formula  space group  system  method  remark  result
Cr3Ti4N7  C2/m  at the lattice parameters of Zr4Cr3N7  HSE03  doubtful: a reported test of magnetic order or of stability may not show what is said of it  net magnetic moment μ 0.48 μB/atom
InLiCs2Cl6  P4/mmm  -  PW91  -  computed bandgap energy 1.06 eV